Computed values

- hexagonal FeNi<sub>3</sub> [P6<sub>3</sub>/mmc]: DFT-r2SCAN √⟨u²⟩ per Cartesian component for Fe at 0 K 0.040 Å, √⟨u²⟩ per Cartesian component for Ni at 0 K 0.039 Å
- monoclinic Ca<sub>2</sub>O<sub>6</sub>ScW [P2<sub>1</sub>/c]: r²SCAN+U √⟨u²⟩ per Cartesian component for Ca at 0 K 0.049 Å, √⟨u²⟩ per Cartesian component for Sc at 0 K 0.039 Å, √⟨u²⟩ per Cartesian component for W at 0 K 0.026 Å, √⟨u²⟩ per Cartesian component for O at 0 K 0.057 Å